DFT results

At the r²SCAN+rVV10 on rev-vdW-DF2 geometries level, an ordered monolayer of the phosphonic acid C18H39O3P (R-PO(OH)2 → RPO3H* + ½ H2, R = octadecyl) on bare θ-TaN(0001), ending in Ta (4.48 molecules per nm², 1 per cell) (remark: this kind of calculation missed its lab check; such changes were mostly too negative) shows a ΔWF upon coating of -3.59 eV.

At the rev-vdW-DF2 level, an ordered monolayer of the amine C10H6F17N (R-NH2 → RNH2*, R = 1H,1H,2H,2H-perfluorodecyl) on clean Ni(111) (1-molecule cell, 3.21 molecules/nm²) (remark: this kind of calculation missed its lab check; such changes were mostly too negative) shows a ΔWF upon coating of -1.42 eV.